Computed values

| crystal | space group | system | method | remark | result |
|---|---|---|---|---|---|
| monoclinic zirconia | P21/c, monoclinic | nearest-neighbor N_O–Ti_Zr pair, minimum-energy configuration at every charge state | DFT (r2SCAN) | not checked against measurements | lowest principal value of the elastic dipole (positive if it expands the crystal) (charge +3, Fermi level at the valence band top) -7.5 eV; middle principal value of the elastic dipole (positive if it expands the crystal) (charge +3, Fermi level at the valence band top) 0.3 eV; highest principal value of the elastic dipole (positive if it expands the crystal) (charge +3, Fermi level at the valence band top) 6.2 eV |
| (101) surface of α-cristobalite SiO2 with 4.9 Q³ silanols per nm² | - | reaction Ta-O-H* + SiCl4 → Ta-O-SiCl3* + HCl (next cycle's ligand exchange; following O-H* + TaCl5 → O-TaCl4* + HCl and then O-TaCl4* + H2O → O-TaCl3(OH)* + HCl and then O-TaCl3(OH)* + H2O → O-TaCl2(OH)2* + HCl and then O-TaCl2(OH)2* + H2O → O-TaCl(OH)3* + HCl and then O-TaCl(OH)3* + H2O → O-Ta(OH)4* + HCl; the grafted Ta is bonded to one O and one OH of the surface), 1.63 nm² surface cell | transition-state theory on r²SCAN+rVV10 | this method missed its lab check on barriers | log10 of the rate constant of crossing the barrier in s⁻¹ (from the adsorbed state, 300 °C) 8.4; log10 of the rate constant of crossing the barrier in s⁻¹ (from the adsorbed state, 400 °C) 9.2 |
| Al(CH3)2Cl adsorbed on Al/Sc-terminated Al3Sc(111) precovered with 16.4 Al per nm² | - | 1.16 nm² cell | rev-vdW-DF2 | this method missed its lab check on clean surfaces; the surface itself rearranges; an adsorbed state may be short-lived | adsorption energy (negative if bound) -1.41 eV |
| monoclinic HfO2(-111) fluorinated to 18.3 F atoms/nm² | - | C atom (bonded to H, O and 2 C) of intact adsorbed AlMe2(OiPr), surface concentration Γ = 0.76 nm⁻² | r²SCAN ΔSCF on r²SCAN+rVV10 geometries | its lab check passed, but had no case like this; the surface is metastable, as it has a lower form; a bond of the surface opens | core-level C 1s binding energy (from the vacuum level of the adsorbate-free surface, calibrated to one measured line) 293.83 eV |
| reaction Ru(C6H6)(chd)* → Ru(cyclo[CH2CHCHCHCHCH])(C6H6)* + H* on Ru(0001) precovered with 7.5 CO per nm² | - | 1.59 nm² cell, chd: 1,3-cyclohexadiene | harmonic transition-state theory on RPBE//rev-vdW-DF2 | may be too fast, as any rise to the separated fragments isn't counted; the reactant is unbound in this method, so this means little | log10 of the forward rate constant in s⁻¹ (200 °C) 13.0; log10 of the forward rate constant in s⁻¹ (300 °C) 13.1; log10 of the forward rate constant in s⁻¹ (400 °C) 13.1 |
| rock-salt MgO with 1 Ti for Mg and 2 Li for Mg in 16 formula units | - | lowest arrangement found, stress-free, space group I4/mmm | r²SCAN+rVV10 | not checked against measurements | effective coordination number of Mg 5.9; largest displacement of Mg from its ideal site 0.08 Å; mean bond length of Ti 1.969 Å; shortest bond of Ti 1.960 Å; effective coordination number of Ti 6; largest displacement of Ti from its ideal site 0.00 Å |
| amorphous In-Ga-O with In:Ga = 1:5 | - | O atom (bonded to 1 In and 2 Ga; 3.82 Å from the defect) at interstitial H (charge +1; as a hydroxyl; nearest metals Ga at 2.3 Å, Ga at 2.5 Å, Ga at 2.6 Å, Ga at 3.0 Å and Ga at 3.2 Å) | HSE06 on r²SCAN geometries | such values missed their lab check; a learned potential made the glass | quadrupole coupling C_Q of ¹⁷O 5.23 MHz |
| amorphous In-Ga oxide (In:Ga = 1:2) | - | In atom (neighbours O at 2.10, 2.10, 2.14 and 2.16 Å; H at 1.86 Å; nearest metal In at 3.10 Å; 1.86 Å from the defect) at interstitial H (charge -1; as H on metal; nearest metals In at 1.9 Å, In at 2.0 Å, Ga at 3.2 Å, Ga at 3.2 Å and In at 3.5 Å) | DFT (r2SCAN) | not checked against measurements; a learned potential made the glass; usually not the lowest form at this charge; includes a lasting rearrangement of the glass; without the cell's charged background, about 0.2 eV higher per unit of positive charge; with the core hole its sign may differ | initial-state In 1s binding-energy shift (relative to its element's mean in the defect-free film) 0.38 eV; initial-state In 1s binding-energy shift (relative to the same atom without the defect) 0.16 eV |